{"compound": "Ca₆Cd₂N", "space_group": "Fm3̄m, No. 225", "method": "PBEsol+D3(BJ)", "density of states within about 0.2 eV of the Fermi energy [states/eV per atom]": 0.836}
{"compound": "Mn3Ge", "space_group": "Pm-3m", "system": "spins up-up-down", "observed": "Mn3Ge (hexagonal, P63/mmc): ordered moment 2 μB (for Mn, neutron diffraction)", "method": "DFT-LDA", "density of states within about 0.2 eV of the Fermi energy [states/eV per atom]": 1.107, "Fermi-surface average of v_F [10⁵ m/s]": 2.120, "near-E_F spin polarization [%]": -5.41, "largest single-site spin moment (m_max) [μ_B]": 2.470}
{"compound": "CsCl-type MnPd", "observed": "MnPd (CuAuI type, P4/mmm): ordered moment 4.4 μB (for Mn, 298 K, neutron diffraction)", "method": "DFT-LDA", "remark": "not the ground state", "density of states within about 0.2 eV of the Fermi energy [states/eV per atom]": 0.628, "near-E_F spin polarization [%]": -60.36, "largest single-site spin moment (m_max) [μ_B]": 3.756}
{"compound": "ordered ZrSSe₀.₅Te₀.₅", "space_group": "Cm, No. 8", "system": "at a pressure of 1 GPa", "method": "DFT-LDA", "density of states within about 0.2 eV of the Fermi energy [states/eV per atom]": 0.124}
{"compound": "Mg₂AlO₄", "space_group": "I4/mmm, No. 139", "method": "DFT (PBEsol)", "density of states within about 0.2 eV of the Fermi energy [states/eV per atom]": 0.585}
{"compound": "1T-PtTe₂", "method": "r²SCAN+D3(BJ)", "density of states within about 0.2 eV of the Fermi energy [states/eV per atom]": 0.388, "Fermi-surface average of v_F [10⁵ m/s]": 5.631}
{"compound": "V₂MoTe₆", "space_group": "C2/m, No. 12", "system": "uniaxially strained by -0.75% along [100]", "method": "optB86b-vdW", "remark": "doubtful", "density of states within about 0.2 eV of the Fermi energy [states/eV per atom]": 0.428}
{"compound": "WMn₂InB₄", "space_group": "Pmmm, No. 47", "method": "HSE06 hybrid DFT", "density of states within about 0.2 eV of the Fermi energy [states/eV per atom]": 0.290, "near-E_F spin polarization [%]": -21.69, "largest single-site spin moment (m_max) [μ_B]": 2.821}